Computed values

DFT-r2SCAN gives AsFMgSr (space group P4/nmm, no. 129) a net magnetic moment of 0.00 μB per atom.
DFT-r2SCAN gives rhombohedral dysprosium oxide fluoride (remark: 4f moments left out) a net magnetic moment of 0.00 μB per atom.
r2SCAN+rVV10 gives AlBr2F (space group Immm, no. 71) a net magnetic moment of 0.00 μB per atom.
DFT-r2SCAN gives fergusonite terbium orthoniobate (remark: 4f moments left out) a net magnetic moment of 0.00 μB per atom.
DFT-HSE06 predicts that CaF6Tl2Zn (space group Fm-3m, no. 225) has a net magnetic moment of 0.00 μB per atom.
r2SCAN+rVV10 predicts that sodium magnesium orthophosphate (NaMgPO4) (space group P21, no. 4) has a net magnetic moment of 0.00 μB per atom.
DFT-HSE06 predicts that AsHSrZn (space group P3m1, no. 156) has a net magnetic moment of 0.00 μB per atom.
r2SCAN+rVV10 predicts that F3H6InN2 (space group C2/m, no. 12) has a net magnetic moment of 0.00 μB per atom.
vdW-DF-cx gives bismuthyl nitrate (BiO(NO3)) (space group Aem2, no. 39) a net magnetic moment of 0.00 μB per atom.
r2SCAN+rVV10 gives Li3MoNaO5 (space group Cc, no. 9) a net magnetic moment of 0.00 μB per atom.
DFT-r2SCAN predicts that Cu3TiZr2 (space group R-3m, no. 166) (remark: the magnetic order is undecided) has a net magnetic moment of 0.11 μB per atom.
DFT-r2SCAN predicts that Os3RhSi4 (space group Im-3m, no. 229) (remark: the magnetic order is undecided) has a net magnetic moment of 0.00 μB per atom.
r2SCAN+rVV10 gives Cl6Hg4Ta (space group P-31m, no. 162) a net magnetic moment of 0.00 μB per atom.
DFT-r2SCAN gives LuPd2Y (space group Fm-3m, no. 225) a net magnetic moment of 0.00 μB per atom.
DFT-HSE06 predicts that Hg2S3SeSr2 (space group Pm, no. 6) has a net magnetic moment of 0.00 μB per atom.
DFT-r2SCAN gives LiMg2Pt3Sb3 (space group Imm2, no. 44) a net magnetic moment of 0.00 μB per atom.